Computed values

compound, space group, case, functional, remark, result
Hf3N2O3, Cmc21, "neutral interstitial N (N_{i}), periodic cell with 32 atoms", LMBJ, -, total magnetization of the cell 1 μ_B; maximum local spin moment 0.312 μ_B
Mn2AlB2 MAB phase, Cmmm, "Pd substituting for Mn, 1 in 10", r2SCAN meta-GGA, doubtful, average DOS within approximately ±0.4 eV of the Fermi level 0.474 states/eV per atom; spin polarization around the Fermi energy 10.30 %; total magnetization of the cell 6.524 μ_B; maximum local spin moment 1.625 μ_B
zirconium titanium niobium nitride (ZrTiNbN3), C2/c, "(010) surface plane, film thickness 9.3 Å", SevenNet-0 (machine-learned potential), -, γ_surf 2.07 J m-2
Ti2NiPtAl10, I4/mmm, -, r2SCAN meta-GGA, -, mass density 4.655 g/cc; mean distance to the closest neighbouring atom 2.532 angstrom; cell parameter a 5.817 angstrom; c 13.06 angstrom; avg. distance from Ni to its 8 NNs 2.420 angstrom; avg. distance from Pt to its 8 NNs 2.523 angstrom
potassium rhodium arsenide (KRh2As2), I4/mmm, -, r2SCAN meta-GGA, -, formation energy -0.71 eV atom⁻¹
Ti-V compound TiV, P4/nmm, "(001) surface plane, film thickness 6.4 Å", MEAM (force field), -, γ_surf 2.88 J m-2
zirconium ruthenium aluminum germanide (Zr3RuAl3Ge2), P31m, -, optB88-vdW, -, average DOS within approximately ±0.4 eV of the Fermi level 0.549 states/eV per atom
scandium indium chromium fluoride (ScInCrF6), C2, -, HSE06 hybrid DFT, -, formation energy -3.13 eV atom⁻¹
AsSbSc2, P63/mmc, "neutral As antisite on the Sb site (AsSb), periodic cell with 32 atoms", r2SCAN meta-GGA, -, mean outward NN displacement Δr around the defect -0.101 angstrom; largest atomic shift in the host crystal 0.101 angstrom
Mo-Mn-Co compound MoMn2Co, Fm-3m, "neutral Co antisite on the Mn site (CoMn), periodic cell with 32 atoms", DFT (PBEsol), doubtful, mean outward NN displacement Δr around the defect 0.004 angstrom; largest atomic shift in the host crystal 0.015 angstrom
GaAl5P3As3, Pm, "neutral P interstitial, 24-atom cell, from the pure elements", r2SCAN meta-GGA, -, formation energy 3.67 eV
lanthanum palladium platinum silicide (La4Pd3PtSi4), C2, -, r2SCAN meta-GGA, -, calculated VBM–CBM gap 0.00 eV
Cd8STe7, Amm2, "neutral S antisite on the Te site (STe) (site 2 of 4), periodic cell with 32 atoms", HSE06 hybrid DFT, -, calculated largest spacing between adjacent energy levels near the Fermi level 1.175 eV; calculated ε(lowest unoccupied) − ε(highest occupied) 1.175 eV
Hf6FeSe2, P31m, "neutral Hf vacancy (14-fold site), 27-atom cell", r2SCAN meta-GGA, -, largest atomic shift in the host crystal 0.266 angstrom
La-Pt-Au compound La4Pt3Au, Pmm2, "neutral missing La atom (VLa) (next to 2 Au and 5 Pt), 32-atom supercell, referenced to the pure elements", HSE06 hybrid DFT, doubtful: it includes the strain energy of another functional's geometry, formation energy 3.25 eV
zirconium iridium phosphide (ZrIrP), P-62m, "(10-10) surface plane, film thickness 5.5 Å", r2SCAN meta-GGA, -, mean distance to the closest neighbouring atom 2.486 angstrom; film thickness (nucleus to nucleus) 4.335 angstrom; minimum interatomic distance 2.393 angstrom